Calculated properties

Formula & Symmetry & Case & Functional & Strain normal to the (0001) plane [%] \\
\hline
rhombohedral Ge1 S4 Sb2 & R3m, no. 160 & (0001) in-plane biaxial strain of -2.4% & rev-vdW-DF2 & 2.811 \\
hexagonal Co7 Ge4 & P-6m2, no. 187 & (0001) in-plane biaxial strain of +0.5% & LDA & -0.385 \\
Sc3Al2N5 & R-3m & -3% biaxial strain in the (0001) plane & PBE & 1.054 \\
trigonal Se1 Te3 W2 & P3m1, no. 156 & (0001) in-plane biaxial strain of -1.6% & PBE+D3(BJ) & 0.690 \\
trigonal S4 Se2 Sn3 & P3m1, no. 156 & (0001) in-plane biaxial strain of +1.2% & PBE+D3(BJ) & -1.218 \\
hexagonal Nb1 S8 W3 & P-6m2, no. 187 & (0001) in-plane biaxial strain of -1.5% & PBE+D3(BJ) & 0.446 \\
Ti5W3C4 & R3m & +0.5% biaxial strain in the (0001) plane & PBEsol & -0.379 \\
trigonal Ga8 N5 P3 & P3m1, no. 156 & (0001) in-plane biaxial strain of +3% & PBE & -1.588 \\
Sb2Se2Te & R-3m & -1% biaxial strain in the (0001) plane & PBE+D3(BJ) & 1.104 \\
rhombohedral Li2 Nb1 O6 Os1 & R3, no. 146 & (0001) in-plane biaxial strain of +2.4% & LDA & -2.026 \\
trigonal Cd6 S5 Te1 & P3m1, no. 156 & (0001) in-plane biaxial strain of -1.5% & PBEsol & 1.378 \\
rhombohedral Ge3 Ru4 Si1 & R3, no. 146 & (0001) in-plane biaxial strain of -1.5% & PBE & 0.942 \\
AlNi & R-3m & +3% biaxial strain in the (0001) plane & PBEsol & -1.586 \\
Nb2Se3Te & P3m1 & -1% biaxial strain in the (0001) plane & PBE+D3(BJ) & 0.456 \\
PbSb2O6-type SrSb2O6 & P-31m, no. 162 & (0001) in-plane biaxial strain of -1.5% & PBE & 1.415 \\
trigonal As1 Ga1 In1 P1 & P3m1, no. 156 & (0001) in-plane biaxial strain of +3% & PBE & -1.242 \\
rhombohedral C1 Hf1 N4 Ti4 & R3m, no. 160 & (0001) in-plane biaxial strain of -0.75% & LDA & 0.556 \\
trigonal C2 Ge1 Sn3 & P3m1, no. 156 & (0001) in-plane biaxial strain of -3.6% & PBEsol & 6.036 \\
Nb7Co6 mu phase & - & (0001) in-plane biaxial strain of -1.5% & PBE & 1.278 \\
trigonal C1 Ge5 Si6 & P3m1, no. 156 & (0001) in-plane biaxial strain of +0.8% & PBE & -0.293 \\
Ge3Si3N8 & P-6 & -0.8% biaxial strain in the (0001) plane & PBEsol & 0.354 \\
HfSnS4 & P3m1 & -2% biaxial strain in the (0001) plane & PBE+D3(BJ) & 1.048 \\
trigonal Mo1 S3 Se1 W1 & P3m1, no. 156 & (0001) in-plane biaxial strain of +1.2% & r2SCAN+D3(BJ) & -0.446 \\
wurtzite MgS & - & (0001) in-plane biaxial strain of +1.6% & PBEsol & -1.946 \\
alpha-quartz SiO2 & - & (0001) in-plane biaxial strain of -4.5% & PBEsol & 0.990 \\
rhombohedral In1 O6 Sc3 & R3, no. 146 & (0001) in-plane biaxial strain of +2% & PBE & -1.765 \\
Zr2Ti3N5 & R-3m & -1.5% biaxial strain in the (0001) plane & PBEsol & 1.263 \\
trigonal Pt3 Se4 Te2 & P-3m1, no. 164 & (0001) in-plane biaxial strain of -0.75% & PBE+D3(BJ) & 1.047 \\
rhombohedral Mg1 Ni1 O2 & R-3m, no. 166 & (0001) in-plane biaxial strain of -2.4% & PBEsol & 1.981 \\
trigonal Pt1 S2 Se2 Ta1 & P-3m1, no. 164 & (0001) in-plane biaxial strain of +0.5% & PBE+D3(BJ) & -0.471 \\
CuPt-ordered InGaP2 & - & (0001) in-plane biaxial strain of -0.75% & PBE & 0.370 \\
beta-TiBr3 & - & (0001) in-plane biaxial strain of +3.6% & PBE+D3(BJ) & -0.396 \\